Calculations on an amorphous SiZrO₄/GaN gate stack with DFT (r2SCAN) (remark: a learned potential made the glass) yield a gate insulator density ρ_ins of 3.390 g/cm^3 and a high-frequency dielectric constant of the insulator of 2.972.
With DFT (r2SCAN), we obtain for an amorphous Sr₀.₆Ti₀.₄O₁.₄/4H-SiC gate stack (remark: a learned potential made the glass) a gate insulator density ρ_ins of 3.907 g/cm^3 and a high-frequency dielectric constant of the insulator of 3.289.
Calculations on an amorphous In₀.₇Si₀.₃ON₀.₄₃/Ge gate stack with DFT (r2SCAN) (remark: a learned potential made the glass; this method failed its lab check) yield a gate insulator density ρ_ins of 5.391 g/cm^3.
With DFT (r2SCAN), we obtain for an amorphous HfₓZr₁₋ₓO₂ (x = 0.9)/Si gate stack (remark: a learned potential made the glass; this method failed its lab check) a gate insulator density ρ_ins of 8.398 g/cm^3 and a high-frequency dielectric constant of the insulator of 4.052.
Calculations on an amorphous Ta₀.₈Sc₀.₂O₁.₆₇N₀.₄₂/Si gate stack with DFT (r2SCAN) (remark: a learned potential made the glass; this method failed its lab check) yield a gate insulator density ρ_ins of 7.063 g/cm^3 and a high-frequency dielectric constant of the insulator of 4.801.
With DFT (r2SCAN), we obtain for an amorphous HfₓSi₁₋ₓO₂ (x = 0.9)/Ge gate stack (remark: a learned potential made the glass; this method failed its lab check) a gate insulator density ρ_ins of 8.129 g/cm^3 and a high-frequency dielectric constant of the insulator of 3.819.
Calculations on an amorphous Ti₀.₆Hf₀.₄O₁.₇₁N₀.₁₉/Si gate stack with DFT (r2SCAN) (remark: a learned potential made the glass; this method failed its lab check) yield a gate insulator density ρ_ins of 5.921 g/cm^3 and a high-frequency dielectric constant of the insulator of 4.942.
With DFT (r2SCAN), we obtain for an amorphous Sn₀.₈B₀.₂O₁.₃₈N₀.₃₅/GaN gate stack (remark: a learned potential made the glass) a gate insulator density ρ_ins of 5.535 g/cm^3.
Calculations on amorphous Hf0.5Mg0.5O0.91N0.39 on InGaAs2 with DFT (r2SCAN) (remark: a learned potential made the glass; this method failed its lab check) yield a gate insulator density ρ_ins of 6.970 g/cm^3 and a high-frequency dielectric constant of the insulator of 4.348.
Calculations on an amorphous SrTiO₃/4H-SiC gate stack with DFT (r2SCAN) (remark: a learned potential made the glass) yield a gate insulator density ρ_ins of 3.831 g/cm^3 and a high-frequency dielectric constant of the insulator of 3.481.
Calculations on an amorphous Ge₀.₇B₀.₃O₁.₈₅/Si gate stack with DFT (r2SCAN) (remark: a learned potential made the glass; this method failed its lab check) yield a gate insulator density ρ_ins of 3.093 g/cm^3 and a high-frequency dielectric constant of the insulator of 2.364.
Calculations on an amorphous Ga₀.₉Zr₀.₁O₁.₅₅/GaSb gate stack with DFT (r2SCAN) (remark: a learned potential made the glass; this method failed its lab check) yield a gate insulator density ρ_ins of 5.057 g/cm^3 and a high-frequency dielectric constant of the insulator of 3.526.
With DFT (r2SCAN), we obtain for an amorphous Y₀.₉Zn₀.₁O₁.₄₅/GaN gate stack (remark: a learned potential made the glass) a gate insulator density ρ_ins of 4.930 g/cm^3 and a high-frequency dielectric constant of the insulator of 3.766.
With DFT (r2SCAN), we obtain for an amorphous Sm₀.₉Nb₀.₁O₁.₆/GaN gate stack (remark: a learned potential made the glass) a gate insulator density ρ_ins of 6.790 g/cm^3 and a high-frequency dielectric constant of the insulator of 4.019.
With DFT (r2SCAN), we obtain for an amorphous Y₀.₆Ge₀.₄O₁.₇/GaN gate stack (remark: a learned potential made the glass) a gate insulator density ρ_ins of 4.705 g/cm^3 and a high-frequency dielectric constant of the insulator of 3.373.
With DFT (r2SCAN), we obtain for an amorphous Mg₀.₈Al₀.₂O₁.₁/GaN gate stack (remark: a learned potential made the glass) a gate insulator density ρ_ins of 2.866 g/cm^3 and a high-frequency dielectric constant of the insulator of 2.799.
Calculations on an amorphous Al₀.₆Si₀.₄O₁.₇/Ge gate stack with DFT (r2SCAN) (remark: a learned potential made the glass; this method failed its lab check) yield a gate insulator density ρ_ins of 2.423 g/cm^3 and a high-frequency dielectric constant of the insulator of 2.313.
With DFT (r2SCAN), we obtain for an amorphous CaTiO₃/GaN gate stack (remark: a learned potential made the glass) a gate insulator density ρ_ins of 3.185 g/cm^3 and a high-frequency dielectric constant of the insulator of 3.722.
With DFT (r2SCAN), we obtain for an amorphous GeO₂/InAlAs₂ gate stack (remark: a learned potential made the glass; this method failed its lab check) a gate insulator density ρ_ins of 3.559 g/cm^3 and a high-frequency dielectric constant of the insulator of 2.553.
Calculations on an amorphous Dy₀.₆Hf₀.₄O₁.₄₆N₀.₁₆/GaN gate stack with DFT (r2SCAN) (remark: a learned potential made the glass) yield a gate insulator density ρ_ins of 8.693 g/cm^3 and a high-frequency dielectric constant of the insulator of 4.218.
Calculations on an amorphous Mg₀.₈In₀.₂O₁.₁/4H-SiC gate stack with DFT (r2SCAN) (remark: a learned potential made the glass) yield a gate insulator density ρ_ins of 3.938 g/cm^3 and a high-frequency dielectric constant of the insulator of 3.263.
With DFT (r2SCAN), we obtain for an amorphous Ta₀.₈Al₀.₂O₂.₃/4H-SiC gate stack (remark: a learned potential made the glass) a gate insulator density ρ_ins of 6.375 g/cm^3 and a high-frequency dielectric constant of the insulator of 3.744.
With DFT (r2SCAN), we obtain for amorphous Sc0.6Zr0.4O1.7 on SiGe (remark: a learned potential made the glass; this method failed its lab check) a gate insulator density ρ_ins of 4.376 g/cm^3 and a high-frequency dielectric constant of the insulator of 4.329.
Calculations on an amorphous Sc₂Si₂O₇/Ge gate stack with DFT (r2SCAN) (remark: a learned potential made the glass; this method failed its lab check) yield a gate insulator density ρ_ins of 2.704 g/cm^3 and a high-frequency dielectric constant of the insulator of 2.813.